First-principles data

Within ωB97M-V/SMD//B3LYP-D4, the second intermediate in the aqueous cleavage of the Si-Ge bond of SiH(OH)2-GeH3 (a cluster model of SiGe) by F⁻ with NH4⁺ (3 further explicit waters, etchant at 1 mol/L, its parts already together, associative path; at this point: with the bond broken and a new group on the center) is found to have an IAO net charge q(Si) of the central atom of 1.73 e, a partial charge on the leaving germanium from intrinsic atomic orbital analysis of -0.37 e and a Wiberg bond index (WBI) for the new Si-F bond of 0.62. Within ωB97M-V//r²SCAN+rVV10, the ligand transfer F* + TiCl4 → Cl* + TiFCl3, which hands Cl to a top Hf atom (originally bonded to 5 F and 3 O; already with 2 Cl in place of as many F; already 2.8 Å from its original site) on fluorinated m-HfO2(-111), F areal density 18.3 × 10¹⁴ cm⁻² (surface area of 1.31 nm² per cell) (remark: not checked against measurements; includes a rearrangement after desorption; the starting surface has a lower form; the surface is metastable, as it has a lower form) is found to have a product desorption energy of -0.16 eV. Within r²SCAN+rVV10, the band of the Ga-N stretch of N bonded to three Ga and Hf (mixed with the symmetric Hf-N stretch of N bonded to three Ga and Hf; the higher in wavenumber of 2 such; one mode per cell) at the reacting site after the step HfCl4 → HfCl3* + Cl* on bare GaN(10-10) surface (in-plane cell area of 1.0 nm²) (remark: not checked against measurements; the product may have lower forms) is found to have a surface-normal component of the infrared intensity per cell of 34 km/mol. Within DD-PBE0 on HSE06 geometries, a complex of the C vacancy and P on the Si site in β-SiC (3C polytype, charge 0, spin 1/2, about Cs symmetry, nucleus: Si with 3 C at 1.87 to 1.89 Å, with the most spin) (remark: the isotropic part lacks core polarization) is found to have a ²⁹Si isotropic hyperfine coupling constant of -274 MHz and an anisotropic HF interaction constant b for ²⁹Si (defined by A∥ = a + 2b) of -34.5 MHz. Within DFT-r2SCAN, an O atom (bonded to 1 In, 1 Ga and 1 Zn; 2.79 Å from the defect) at an O vacancy with one H 2.1 Å away (charge -1; as H on metal; the missing O was bonded to 2 In and 1 Ga; the metals nearest to the vacant site are Ga at 1.5 Å, In at 1.7 Å, In at 2.3 Å, Ga at 3.8 Å and In at 3.9 Å) in amorphous InGaZnO_x (In/Ga/Zn molar ratio 2/1/1) (remark: not checked against measurements; a learned potential made the glass; metals trap two of the electrons, and in HSE06 such forms are almost never as stable as charge +1; without the cell's charged background, about 0.2 eV higher per unit of positive charge; with the core hole its sign may differ) is found to have an initial-state oxygen 1s core-electron binding energy minus its mean value in the film without defects of -0.14 eV and an initial-state contribution to the O 1s binding energy shift, referenced to the same atom with no defect present of -0.04 eV. Ru substituting for Sc at the coincidence interface of Al3Sc(111) with Ta-terminated WC-type TaN(0001) (one solute atom per 0.87 nm², matched at 1:4 surface cells, rotated by 0°, TaN strained by -1.6% and -1.6%) was studied in DFT-r2SCAN (remark: not checked against measurements; an idealized interface, with no sites tried inside the TaN), where its solute segregation energy to the energetically preferred site from a substitutional site in bulk Al3Sc (negative if bound) equals -1.07 eV. the reaction Si2Cl6* → SiCl2SiCl3* + Cl* on Si-terminated tetragonal MoSi2(112) precovered with 4.8 Br per nm² (1.24 nm² cell) was studied in rev-vdW-DF2 (remark: this method missed its lab check on clean surfaces' barriers; the surface itself rearranges; the layer rearranges into a higher form than its reference, and a lower one may exist; the saddle is mainly another motion than the bond's breaking), where its reaction barrier measured from the adsorbed reactant equals 1.62 eV and its TS energy vs. gas-phase reactant equals 1.24 eV. Migration of the Sb interstitial in Ni2Si in Pnma (cell setting with b < a < c) was studied in PBEsol on r²SCAN geometries (remark: not checked against measurements; the whole cell distorts, so it may depend on the cell's size), where its energy barrier for migration parallel to [010] equals 2.06 eV, its migration energy for three-dimensional diffusion equals 2.27 eV and its solution energy at the highest saddle point, relative to bulk Sb equals 7.50 eV. Within transition-state theory on HSE06-D3(BJ)//r²SCAN+rVV10, the reaction O-GaCl2* + H → O-GaCl* + HCl (ligand's removal by a hydrogen atom; following O-H* + GaCl3 → O-GaCl2* + HCl; the grafted Ga is bonded to one O and one OH of the surface) on α-cristobalite SiO2(101) with 4.9 single silanols per nm² (1.63 nm² cell) (remark: not checked against measurements) is found to have a log10 r (r in s⁻¹ per free site), from the gas phase at 1 Torr and 100 °C of -0.5, a log10 r (r in s⁻¹ per free site), from the gas phase at 1 Torr and 200 °C of 0.8, a log10 r (r in s⁻¹ per free site), from the gas phase at 1 Torr and 300 °C of 1.6 and a log10 r (r in s⁻¹ per free site), from the gas phase at 1 Torr and 400 °C of 2.3. Within r²SCAN molecular dynamics, one impact of a neutral 15 eV Ar atom on clean Si(100)-p(2×2) asymmetric-dimer surface after addition of 10.2 Cl/nm² (θi = 0°, b = 1.55 Å from Cl at −0.7 Å and 1.81 Å from Cl at −1.9 Å relative to the top, T_slab = 0 K, depth positive below the host's top atom and negative above) (remark: the total energy wasn't well conserved; one trajectory, not a mean) is found to have an instantaneous slab kinetic energy (t = 597.7 fs) of 3.18 eV and an instantaneous slab kinetic energy (t = 639.7 fs) of 3.19 eV. Within DFT-HSE06, a complex of the P vacancy and Si on the Ga site in zinc-blende GaP (charge +1, spin 1/2, about Cs symmetry, nucleus: P with 4 Ga at 2.35 to 2.38 Å, 5.89 Å from the atom with the most spin, mean of 2 alike) (remark: this charge is never the stable one; the isotropic part lacks core polarization) is found to have a ³¹P principal hyperfine coupling constant (smallest in magnitude) of 66.2 MHz, a median-magnitude eigenvalue of A(³¹P) of 67.9 MHz and a ³¹P A-tensor principal component of greatest magnitude of 110 MHz. Mg+Ta co-substituted rocksalt GaN (cation-site fractions: 8.33% Mg, 4.17% Ta) (σ = 0, single SQS configuration, Ga42Mg4Ta2N48) was studied in DFT-r2SCAN (remark: the same calculation in HSE06 missed its lab check), where its calculated band gap (counting any defect levels) equals 1.58 eV. the reaction Ir(MeCp)(chd)* → Ir(cyclo[C(CH2)CHCHCHCH])(chd)* + H* on Ir(211) precovered with 5.5 H per nm² (1.82 nm² cell, chd: 1,3-cyclohexadiene) was studied in harmonic transition-state theory on RPBE//rev-vdW-DF2 (remark: an adsorbate's ring lies on the surface, and has nearly left its metal; may be too fast, as any rise to the separated fragments isn't counted), where its log10(k1/s⁻¹), forward step, T = 200 °C equals 6.6, its log10(k1/s⁻¹), forward step, T = 300 °C equals 7.7 and its log10(k1/s⁻¹), forward step, T = 400 °C equals 8.6. Within rev-vdW-DF2, an ordered monolayer of the alkyne C12H5F17 (R-C≡CH → RCC* + ½ H2, R = 1H,1H,2H,2H-perfluorodecyl) on clean tantalum (110) surface (grafting density 3.72 molecules/nm², 2 per simulation cell) (remark: not checked against measurements) is found to have an average reaction energy per adsorbate (uncoated surface and gas as reference, negative = favourable) of -4.58 eV, an area-normalised energy of reaction between the uncoated substrate and the vapour (negative when exothermic) of -17.1 eV/nm² and a substrate work function before coating of 5.06 eV. K diffusing by the vacancy mechanism in Mo3Al in Pm-3n (Mo-site substitutional–vacancy pair, vacancy also on the Mo site) was studied in PBEsol on r²SCAN geometries (remark: not checked against measurements; activation energies built on it missed their lab check), where its energy barrier for migration parallel to [010] equals 4.69 eV, its Em (3D), upper bound equals 5.26 eV and its energy of the highest solute–vacancy exchange transition state above the lowest-energy solute–vacancy pair equals 4.69 eV. Within DD-r²SCAN, a complex of Sr on the Hf site and F on the O site in ordered Hf0.5Zr0.5O2 in Pc (ordered alloy, lowest-energy configuration for each charge state) (remark: not checked against measurements) is found to have an algebraically smallest eigenvalue of Pij, the elastic dipole tensor, in the -1 charge state with EF at the valence-band edge (positive if the crystal expands) of 14.8 eV, an elastic dipole tensor, middle principal component, q = -1, EF at VBM, positive if the defect expands the lattice of 17.2 eV and a largest eigenvalue of the defect force-dipole tensor at charge -1, with the Fermi level at the valence band edge (positive when the defect expands the lattice) of 24.5 eV. Within DFT-HSE06, a complex of N on the O site and N on the O site in rutile SnO2 in P4_2/mnm (charge -1, spin 1/2, about Cs symmetry, nucleus: Sn with 1 N at 2.02 Å and 5 O at 2.08 to 2.10 Å, 4.18 Å from the atom with the most spin, mean of 2 alike) (remark: the isotropic part lacks core polarization) is found to have a principal ¹¹⁹Sn hyperfine coupling constant of smallest magnitude of 31.0 MHz, a ¹¹⁹Sn HFC tensor principal value (second largest in magnitude) of 32.1 MHz and a principal ¹¹⁹Sn hyperfine coupling constant of largest magnitude of 33.4 MHz. Within ωB97X-D3(BJ), the product complex of the gas-phase abstraction Ni(tmeda)Cl2 + O → Ni(CH3N(CH2)CH2CH2N(CH3)CH3)Cl2 + OH (triplet; tmeda: tetramethylethylenediamine) (remark: spin-contaminated) is found to have a carbon–hydrogen distance for the bond that the reaction cleaves of 3.75 angstrom, a C–H Mayer BO (bond cleaved in the reaction) of 0.00, an O–H separation for the bond created by the reaction of 0.97 angstrom and a Mayer bond order of the O–H bond formed in the reaction of 0.96. Within harmonic transition-state theory on optB88-vdW//rev-vdW-DF2, dissociation of adsorbed C2H4 into 2 adsorbed CH2 on the Al-terminated Ni2Al3(10-11) surface (remark: the same calculation in rev-vdW-DF2 missed its lab check on barriers) is found to have a log10(k1/s⁻¹), forward step, T = 200 °C of -4.1, a log10(k1/s⁻¹), forward step, T = 300 °C of -1.0, a log10(k1/s⁻¹), forward step, T = 400 °C of 1.1, a common logarithm of the rate constant of the back reaction in s⁻¹ per site, at 300 °C and unit coverages of -4.1 and a common logarithm of the reaction probability per molecule striking the surface from the gas at 300 °C of -3.0. Pb on the Ga site in ordered Ga0.75Al0.25P in P-43m (alloy with an ordered atomic arrangement) was studied in DD-RSH-CAM (remark: this method missed its lab check), where its most positive stable charge state equals 1 e and its lowest stable charge state equals -1 e. Within r²SCAN+rVV10, a single zirconium adatom at an A-type step, with its square microfacet, on Ru(0001) (remark: this method missed its lab check on metal adatoms; the slab's magnetism may be an artefact) is found to have an adsorption energy of the adatom attached to the step from the lower terrace, free-atom reference (negative = bound) of -8.011 eV. amorphous InGaZnO4 with one O atom replaced by Cl (O site originally coordinated by Zn (1.91 Å) and three In (2.16, 2.16 and 2.29 Å)) was studied in DFT-r2SCAN (remark: a learned potential made the glass; not checked against measurements; one site in one model), where its Fermi level, counted upwards from the conduction band minimum, at which the ion takes two electrons and parts into a neutral O vacancy and a distant ion (charge +1) equals 0.63 eV. Cu(P(CH3)3)(acac) adsorbed on Al-terminated θ-CuAl2(001) precovered with 2.7 CH3CH(CH2)CH3 per nm² (1.83 nm² cell, acac: acetylacetonate) was studied in RPBE//rev-vdW-DF2 (remark: the same calculation in rev-vdW-DF2 missed its lab check on clean surfaces; the surface itself rearranges; a bond is so stretched that an adsorbate may be little more than its pieces; the layer rearranges into a higher form than its reference, and a lower one may exist; an adsorbed state may be short-lived; it may split as it lands; the search may have missed a lower arrangement of the layer), where its adsorption energy (negative values indicate binding) equals -0.15 eV and its change in adsorption energy relative to the clean surface (positive = weaker binding) equals 1.61 eV. A complex of the O vacancy and Nb on the Zr site in baddeleyite (ZrO2) (charge 0, spin 1/2, on the O site with 4 Zr at a mean 2.21 Å, about C1 symmetry, nucleus: Zr with 6 O at 2.04 to 2.25 Å, 3.46 Å from the atom with the most spin) was studied in DD-PBE0 on HSE06 geometries (remark: not checked against measurements), where its quadrupole interaction constant eQV_zz/h for zirconium-91 equals -41.9 MHz. The band of the bend of OH bonded to two Al (mixed with the rock of CH3 bonded to Si; the lower in wavenumber of 2 such; 6 modes per cell) at the reacting site before the step O-SiMe3* + TiCl4 → O-TiCl3* + SiMe3Cl (earlier: SiMe3(NMe2) binds at O-H and loses NMe2 as HNMe2) on hydroxylated α-Al2O3(0001) (15.3 bridging OH/nm²) (in-plane cell area of 1.4 nm²) was studied in r²SCAN+rVV10, where its contrib. of named motion to band equals 67 %. An O atom (bonded to 1 In, 2 Ga and 1 Zn; 2.65 Å from the defect) at interstitial H (charge -1; as a hydroxyl; nearest metals Ga at 2.5 Å, In at 2.7 Å, In at 2.8 Å, In at 3.2 Å and Ga at 3.2 Å) in amorphous InGaZnO_x (In/Ga/Zn molar ratio 1/4/1) was studied in DFT-r2SCAN (remark: not checked against measurements; a learned potential made the glass; metals trap two of the electrons, and in HSE06 such forms are almost never as stable as charge +1; without the cell's charged background, about 0.2 eV higher per unit of positive charge; with the core hole its sign may differ), where its initial-state oxygen 1s core-electron binding energy minus its mean value in the film without defects equals 0.38 eV and its initial-state contribution to the O 1s binding energy shift, referenced to the same atom with no defect present equals -0.19 eV. oxygen vacancy (V_O) in amorphous indium niobium oxide with In:Nb = 5:1 (site mean) was studied in HISS (remark: a learned potential made the glass; not checked against measurements; only 5 of 12 sites gave a value; in r2SCAN it would probably ionise first at most sites; a larger cell would probably lower r2SCAN's barrier at most sites), where its Ea,min (single vacancy hop, q = 0) equals 1.93 eV. Within DFT-r2SCAN, Hf on the Ta site in TaSi2 in P6_222 (remark: not checked against measurements) is found to have a defect formation energy of dissolved Hf, chemical potentials fixed by bulk Hf and bulk Ta of -0.05 eV. One impact of a neutral 25 eV Ar atom on β-Si3N4(0001) carrying 6.0 nm⁻² NH2 and 6.0 nm⁻² NH, NH2-to-Cl exchanged at 6.0 nm⁻² (incident at 0° to the surface normal, trajectory 0.08 Å from H (height 0.7 Å above the top) and 0.49 Å from N (depth 0.1 Å below the top), 0 K slab, snapshot at peak projectile force) was studied in r²SCAN+rVV10 on r²SCAN geometries (remark: not checked against measurements; one trajectory, not a mean), where its potential energy relative to the slab at rest and the projectile at infinity equals 11.58 eV. Within DFT-r2SCAN, an O monovacancy near the interface of HfO2-capped, In-terminated InP(001) (3.3 Å into the amorphous HfO2 from interface 1, the upper cation-terminated (001) face of InP against HfO2, at a site bonded to 4 Hf) (remark: one site in one model; not converged with the cell's size; a lower structure may be missing; the same calculation in HSE06 missed its lab check) is found to have an effective correlation energy U for defect charge q = +1 of -2.59 eV. the reaction SiH3CH3* → CH3* + SiH3* on Si-terminated PtSi(011) (axes b < a < c) precovered with 5.1 F per nm² (in-plane cell area 1.58 nm²) was studied in r²SCAN+rVV10//rev-vdW-DF2 (remark: the same calculation in rev-vdW-DF2 missed its lab check on clean surfaces' barriers; it may split as it lands), where its reaction barrier measured from the adsorbed reactant equals 2.27 eV. Within r²SCAN with HSE06 band edges, the Ta interstitial in ordered ZnSe0.25S0.75 in P-43m (ordered alloy, at the chemical-potential limit that minimizes the defect formation energy, μ_Ta = -0.25 eV referenced to the element) (remark: a lower state may be missing; not checked against measurements) is found to have an E_f(q = +2, EF = E_VBM) of 1.04 eV, an E_f(q = +1, EF = E_VBM) of 3.11 eV, an E_f(q = 0, EF = E_VBM) of 5.62 eV, an E_f(q = -1, EF = E_VBM) of 8.06 eV and a formation energy with the Fermi level at midgap of 4.08 eV.